DFT results

| Crystal | Case | Functional | Remark | Projectile depth in the 42.2 fs snapshot [angstrom] | Projectile depth in the 72.1 fs snapshot [angstrom] | Projectile depth in the 111.7 fs snapshot [angstrom] | Projectile depth in the 189.6 fs snapshot [angstrom] | Projectile depth in the 250 fs snapshot [angstrom] |
|---|---|---|---|---|---|---|---|---|
| tetragonal α-cristobalite SiO2(101) with a surface OCH3 coverage of 4.9 per nm² | one impact of a neutral 25 eV Ar atom, perpendicular incidence, aimed 0.1 Å off the highest Si atom, path 1.24 Å from H (1.9 Å above the top) and 1.33 Å from C (0.8 Å above the top), substrate at 0 K, depths from the host's highest atom, positive downward, negative above | r²SCAN molecular dynamics | one trajectory, not a mean | -0.82 | 0.29 | 0.69 | -1.33 | -3.16 |